DFT results

Formula & Symmetry & Case & Method & Remark & Result \\
\hline
BaGe$_2$ & P$\bar{3}$m1 & start: HSE06 & G0W0 from HSE06 with spin-orbit coupling & - & class margin from G₀W₀ quasiparticle energies 0.40 eV; E$_{inv}$ (G0W0, negative for inverted bands) -2.05 eV; persistent inversion energy in the single-shot GW approximation -0.40 eV \\
BaMn$_2$N$_2$ & P2$_1$/m & - & HSE06 & - & calculated band gap 1.37 eV \\
Y$_3$MgSn$_2$ & Immm & - & r2SCAN & the magnetic order is undecided & maximum on-site magnetic moment 0.07 μB; saturation magnetisation μ_0M_s 0.03 T; abs(P(E$_F$)) 38 %; energy gain of the FM state over the most stable alternative spin configuration 2 meV per magnetic atom \\
(101)-oriented CsRbKAuPb$_3$Sn surface & Pc & - & r2SCAN+rVV10 & - & surface formation energy 0.28 J/m² \\
InZrN & P4/nmm & - & r2SCAN & - & density 6.97 g/cm³; decomposition energy ΔE$_d$ (compound minus competing phases) 179 meV/atom; cohesion energy 5.42 eV atom⁻¹; DOS at the Fermi level 0.30 per eV per atom \\
CoPtGa2O6 & Pcca & - & r2SCAN+U & - & density 7.79 g/cm³; decomposition energy ΔE$_d$ (compound minus competing phases) 25 meV/atom \\
Fe$_2$PdSb$_6$ & Pnnm & u: 6.1, double counting: fixed, kelvin: 600 & PBEsol+DMFT at 600 K with U = 6.1 eV and a fixed double counting, paramagnetic & - & PM-state E$_{gap}$ (DMFT) 0.0 eV; mass enhancement m*/m from DFT+DMFT 2.20; Sommerfeld coefficient γ per formula unit from DMFT 34.3 mJ/(mol K²); maximum persistent local magnetic moment along one axis in the paramagnetic state (DMFT) 0.70 μB; largest equal-time local moment ⟨m_z²⟩^(1/2) from dynamical mean-field theory (DMFT) 1.77 μB \\
(0001)-oriented GeSb$_2$Po$_2$Se$_2$ surface & R$\bar{3}$m & - & r2SCAN+D4 & - & ionization potential 4.57 eV \\
NaTaN2 & R-3m & - & HSE06 & - & calculated band gap 2.25 eV \\
Mo$_2$O$_3$ & Pbcn & - & HSE06 & - & calculated band gap 0.42 eV \\
Fe4TbGe2 & P4_2/mnm & - & r2SCAN & - & density 8.23 g/cm³; decomposition energy ΔE$_d$ (compound minus competing phases) 70 meV/atom; DOS at the Fermi level 0.50 per eV per atom \\
Cu$_2$Mg$_3$O$_5$ & C2/m & start: r²SCAN & spin-polarised G0W0 from r2SCAN (with r2SCAN+U's spin-orbit coupling added) & - & r2SCAN+G0W0 band gap with SOC 3.14 eV; CBM exchange splitting Δ$_{ex}$ (G₀W₀/r²SCAN + SOC) 0.00 eV; onset of unoccupied d states measured from the conduction band bottom (G0W0+SOC, r2SCAN starting point) 0.00 eV \\
Sc4Zr5S9 & P-6m2 & - & r2SCAN+rVV10 & - & enthalpy of formation -2.00 eV atom⁻¹ \\
Fe$_5$B$_3$ & I4/mcm & - & r2SCAN+DMFT at 600 K with a fixed double counting & - & magnetic-ion PDOS normalized to the total DOS at the poorer DMFT gap edge (0 when the gap is absent or determined by a wide band) 0.00 % \\
Ge$_2$IrO$_6$ & P$\bar{4}$2$_1$m & - & r2SCAN & - & cell volume per atom 9.8 Å³/atom \\
TmFePd$_6$ & P4/mmm & - & r2SCAN & - & modulus of rigidity 60 GPa; elastic modulus (E) 160 GPa \\
Ga$_2$SiO$_3$ & P6$_3$/mmc & spin-unpolarized & r2SCAN & - & enthalpy of formation -1.93 eV atom⁻¹ \\
ZrMoGa$_3$ & C2/c & - & PBEsol & - & net magnetization 0.00 μB/atom \\
CuGa$_2$Si$_2$ & P6$_3$/mmc & - & r2SCAN & - & density 4.66 g/cm³; decomposition energy ΔE$_d$ (compound minus competing phases) 224 meV/atom; cohesion energy 3.62 eV atom⁻¹; DOS at the Fermi level 0.26 per eV per atom \\
FeCoAs2 & P21/m & - & r2SCAN & - & net magnetization 0.00 μB/atom \\
In$_2$RuMoSe$_6$ & P$\bar{1}$ & - & r2SCAN+rVV10 & - & enthalpy of formation -0.46 eV atom⁻¹ \\
Th$_2$BC & Cmcm & - & r2SCAN & - & enthalpy of formation -0.30 eV atom⁻¹ \\
ordered Sc$_{0.25}$Ga$_{0.75}$N & Pmn2$_1$ & - & r2SCAN & - & density 5.63 g/cm³; decomposition energy ΔE$_d$ (compound minus competing phases) 33 meV/atom; cohesion energy 4.96 eV atom⁻¹ \\
AuRuO2 & P-1 & - & r2SCAN & - & cell volume per atom 12.5 Å³/atom \\